Computed values

formula & space group & case & method & remark & top zone-centre optical mode [cm^-1] \\
\hline
SrCuAs & P63/mmc & - & GGA-PBEsol & without LO-TO splitting & 210 \\
SiPdGe & P-62m & - & MACE-MPA-0 (machine-learned potential) & without LO-TO splitting & 268 \\
Cr1 Rh2 & #71 & keeping the MoRh$_{2}$ lattice & GGA-PBEsol & without LO-TO splitting & 190 \\
Au2 In1 Sb1 & #6 & -1.5% axial strain in the [010] direction & MACE-MPA-0 (machine-learned potential) & without LO-TO splitting & 125 \\
InGa3AsSb3 & P3m1 & - & GGA-PBEsol & without LO-TO splitting & 242 \\
Cr1 F3 O3 Rb3 & #146 & - & HSE06 hybrid DFT & without LO-TO splitting & 958 \\
Ca3Y & Pm-3m & - & WC & without LO-TO splitting & 185 \\
Be1 Li1 O4 V1 & #82 & (100) plane strained biaxially by +1.5% & r2SCAN meta-GGA & without LO-TO splitting & 886 \\